Computed values

Task: estimate the LAK on r2SCAN geometries result for an O atom (bonded to 3 In and 1 Ga; 3.30 Å from the defect) at an O vacancy holding one H (charge +1; as H on metal; the missing O was bonded to 1 In and 2 Ga; nearest metals Ga at 1.8 Å, Ga at 2.2 Å, In at 2.5 Å, Ga at 2.8 Å and In at 3.6 Å) in In-Ga-O in the amorphous phase (In:Ga at. ratio 1:1) (remark: such values missed their lab check; a learned potential made the glass).
Answer: quadrupole coupling C_Q of ¹⁷O 3.03 MHz

Q: What does r²SCAN give for a free-standing [110] nanowire (d = 0.8 nm) of IrAl (space group Pm-3m) (Al8Ir8 per period, 16 atoms in total)?
A: The mean change in bond length on relaxing from the ideal cut is -1.6 % and the largest distance between nuclei across the wire is 6.6 Å.

Q: What does PBEsol give for wurtzite GaN with B on 8.33% of the cation sites ((0001) film at +2% biaxial strain, one quasi-random Ga44B4N48 cell) (remark: not checked against measurements)?
A: The lattice constant a is 3.192 Å and the lattice constant c is 5.053 Å.

Task: estimate the PBEsol on r2SCAN geometries result for Ni substituting for Al at the (110) antiphase boundary in RuAl (space group Pm-3m) (fault vector 1/2[1-11], slid laterally off the ideal configuration) (remark: not checked against measurements).
Answer: segregation energy (on the site nearest the fault plane, negative if bound) -0.249 eV

Task: estimate the r2SCAN ΔSCF on HSE06 geometries result for an N atom (bonded to 3 Si at 1.70 to 1.84 Å; 1.7 Å from the defect's centre; 1.3 Å into the amorphous Si3N4 from the interface) at a Si dangling bond (backed by three N) (charge +1; 2.5 Å into the amorphous Si3N4 from the interface) in a stack of SiO2-on-Si3N4 structure (model no. 2) (remark: atoms' shifts narrowly missed their lab check; one small model of the interface).
Answer: core-level N 1s binding-energy shift (relative to the same atom without the defect) 1.38 eV

Task: estimate the r2SCAN+rVV10 result for SiI4-adsorbed α-cristobalite SiO2 (101) surface, 4.9 single silanol groups/nm² (molecularly adsorbed at 0.61 per nm²).
Answer: shortest hydrogen bond (O-H···I, from the surface's H to the acceptor) 2.70 Å and largest change in I-Si bond length on adsorption 0.022 Å

Q: What does PBEsol give for manganese diffusing interstitially in m-ZrO2 (path: the lowest for long-range travel along one line, charge +3) (remark: a rival form or path lies close; the supercell may bias an open shell's anisotropy; not checked against measurements)?
A: The slope of the migration barrier with tensile biaxial strain in the (001) plane is -12 meV/% and the slope of the migration barrier with tensile strain under uniaxial stress along [100] is 50 meV/%.

Task: estimate the detailed balance with unit sticking on optB88-vdW//rev-vdW-DF2 result for adsorbed WOBr2 on W(110) (remark: the same calculation in rev-vdW-DF2 missed its lab check on binding energies; some starts fell apart, so it may be short-lived).
Answer: log10 of the desorption rate constant in s⁻¹ (200 °C) -36.2, log10 of the desorption rate constant in s⁻¹ (300 °C) -26.6 and log10 of the desorption rate constant in s⁻¹ (400 °C) -19.9

Task: estimate the HSE06 result for silver on the gallium site (Ag_Ga) in beta-Ga2O3 (space group C2/m) (Ga site, CN = 6 (O), d_avg = 2.00 Å, M = 2 μB (q = 0), 1 μB (q = -1)) (remark: from an extrapolated curve; such barriers missed their lab check, and real ones can be far lower).
Answer: classical capture barrier from the configuration-coordinate curves (electron capture at charge 0) 0.22 eV

Q: What does RPBE give for a single Rh adatom on TiN(111), with a full layer of F in the places of the next N (including any reaction with the surface) (remark: the same calculation in r2SCAN+rVV10 missed its lab check; it reacts with the surface, and a lower structure may well be missing; an idealized termination)?
A: The binding energy against the free atom (positive if bound) is 1.59 eV.

Q: What does harmonic transition-state theory on optB88-vdW//rev-vdW-DF2 give for the H-transfer step from adsorbed CH3CH to the Ru(10-11) surface, CH3CH* → CH3C* + H* (remark: the same calculation in rev-vdW-DF2 missed its lab check on barriers)?
A: The log10 of the forward rate constant in s⁻¹ (200 °C) is 12.8, the log10 of the forward rate constant in s⁻¹ (300 °C) is 12.9, the log10 of the forward rate constant in s⁻¹ (400 °C) is 13.0 and the log10 of the backward rate constant in s⁻¹ (300 °C, per site at unit coverages) is 4.3.

Q: What does transition-state theory on HSE06-D3(BJ)//r2SCAN+rVV10 give for MoO2Br2 adsorbed on non-crystalline Ta2O5 with 4.7 surface OH groups per square nanometer (A = 1.27 nm², P = 10 Pa) (remark: not checked against measurements; includes a surface proton's move; one patch of a glass that a learned potential made; the slab has a lower form)?
A: The log10 of the equilibrium fractional coverage by the intact molecule, ignoring reactions (250 °C) is 0.0.

Q: What does scalar-relativistic r2SCAN give for the isolated neutral Os–Os diatomic system (energetically most favorable electronic state identified)?
A: The energy of the next electron configuration found above the lowest (0.45 Å apart) is 0.03 eV, the energy of the next electron configuration found above the lowest (0.5 Å apart) is 0.33 eV, the energy of the next electron configuration found above the lowest (0.6 Å apart) is 0.38 eV, the energy of the next electron configuration found above the lowest (0.7 Å apart) is 0.08 eV, the energy of the next electron configuration found above the lowest (0.8 Å apart) is 0.26 eV and the energy of the next electron configuration found above the lowest (0.9 Å apart) is 0.03 eV.

Q: What does r²SCAN give for Hf on In's site next to a vacancy of Zn in InGaZnO4 (space group P2/m) (Ga and Zn ordered in rows, charge -1, on the In site with 6 O at 2.17 to 2.23 Å, atom: O with 1 Hf at 1.99 Å and 2 In at 2.10 to 2.11 Å, 2.0 Å from the defect)?
A: The Bader charge of O (ground state) is -1.24 e and the change in the Bader charge of O (from the perfect crystal) is 0.04 e.

Task: estimate the scalar-relativistic ωB97M-V result for an isolated pair of neutral Cu and Ru atoms (lowest electronic state found, head-on collision, by centre-of-mass energy) (remark: not checked against measurements).
Answer: distance of closest approach (at 1000 eV) 0.607 Å and distance of closest approach (at 3000 eV) 0.4338 Å

Q: What does optB88-vdW//rev-vdW-DF2 give for adsorbed CC(O)CHC(C)O on Mo(111) (remark: the same calculation in rev-vdW-DF2 missed its lab check)?
A: The formation energy (against CH4(g), H2O(g) and H2(g)) is 4.46 eV.